Calculated properties

1. orthorhombic (Pca2_1) Hf0.5Zr0.5O2(001) ferroelectric capacitor with C-terminated TaC(111) electrodes at zero bias, 8 cation planes thick, ordered alloy, rock-salt TaC strained to fit the film, single domain, polarization counted from cubic fluorite: PBEsol on r²SCAN+rVV10 geometries (remark: the same calculation in r2SCAN+rVV10 missed its lab check; an electrode reconstructed; an interface reacted; includes any change in the interface's bonding) change in electron barrier height on polarisation reversal (pointing away from the electrode minus towards it) -0.55 eV
2. (0001)-oriented wurtzite AlN between shorted (111)-oriented platinum electrodes, 8 cation planes thick, fcc Pt strained to fit the film, abrupt single-domain model, with 2/3 N added for each outermost cation at its top interface, at the top electrode: RPBE on r²SCAN+rVV10 geometries (remark: the same calculation in r2SCAN+rVV10 missed its lab check; an electrode reconstructed; includes any change in the interface's bonding) change in electron barrier height on polarisation reversal (pointing away from the electrode minus towards it) 0.52 eV
3. (0001)-oriented wurtzite Al0.67Sc0.33N between shorted (110)-oriented molybdenum electrodes, 8 cation planes thick, ordered alloy with zigzag chains of the rarer cation, bcc Mo strained to fit the film, abrupt single-domain model, with Al in place of the metal of the electrode's first plane at its top interface, at the bottom electrode: r²SCAN+rVV10 (remark: this method missed its lab check; an electrode reconstructed; includes any change in the interface's bonding) change in electron barrier height on polarisation reversal (pointing away from the electrode minus towards it) -0.42 eV, effective screening length of the metal–ferroelectric interface -0.017 Å
4. a shorted capacitor of polar (Pca21) Hf0.5Zr0.5O2 (001) between Ru(0001) electrodes, 8 cation planes thick, ordered alloy, hcp Ru strained to fit the film, abrupt single-domain model, polarization counted from cubic fluorite: TASK on r²SCAN+rVV10 geometries (remark: the same calculation in r2SCAN+rVV10 missed its lab check; the electrode is strained by up to 5.9%; includes any change in the interface's bonding) change in electron barrier height on polarisation reversal (pointing away from the electrode minus towards it) -0.54 eV
5. short-circuited TiN(111)/Al0.67Sc0.33N(0001)/TiN(111) capacitor with a wurtzite film and Ti-terminated electrodes, 8 cation planes thick, ordered alloy with zigzag chains of the rarer cation, rock-salt TiN strained to fit the film, abrupt single-domain model, with Ta in place of the metal of the electrode's first plane at its top interface, at the bottom electrode: PBEsol with a finer k-mesh on r²SCAN+rVV10 geometries (remark: the same calculation in r2SCAN+rVV10 missed its lab check; the electrode is strained by up to 5.6%; an electrode reconstructed; includes any change in the interface's bonding) change in electron barrier height on polarisation reversal (pointing away from the electrode minus towards it) -0.96 eV
6. polar Pca2_1 Hf0.5Zr0.5O2(001) slab between the (110) faces of two tungsten electrodes shorted together, 8 cation planes thick, ordered alloy, bcc W strained to fit the film, abrupt single-domain model, polarization counted from cubic fluorite, with 1/2 O removed and 1/2 N added for each outermost cation at its top interface, at the bottom electrode: RPBE on r²SCAN+rVV10 geometries (remark: the same calculation in r2SCAN+rVV10 missed its lab check; includes any change in the interface's bonding) change in electron barrier height on polarisation reversal (pointing away from the electrode minus towards it) -0.52 eV
7. short-circuited Cu(001)/PbTiO3(001)/Cu(001) capacitor with a tetragonal P4mm film, t = 17 cation planes, TiO2 termination, face-centred cubic Cu electrodes at the film's in-plane lattice constant, abrupt monodomain slab: PBEsol with a finer k-mesh on r²SCAN+rVV10 geometries (remark: the same calculation in r2SCAN+rVV10 missed its lab check; the electrode is strained by up to 8.7%; carriers spilled into the film in r2SCAN+rVV10, so barriers and fields reflect a pinned band edge, not the interface; includes any change in the interface's bonding) change in electron barrier height on polarisation reversal (pointing away from the electrode minus towards it) 0.87 eV
8. (0001)-oriented wurtzite Ga0.67Sc0.33N between shorted (110)-oriented tungsten electrodes, thickness 8 cation planes, ordered alloy, minority cation in zigzag chains, electrode bcc W strained to match the film, single polar domain: RPBE on r²SCAN+rVV10 geometries (remark: the same calculation in r2SCAN+rVV10 missed its lab check; an interface reacted; includes any change in the interface's bonding) change in electron barrier height on polarisation reversal (pointing away from the electrode minus towards it) -0.64 eV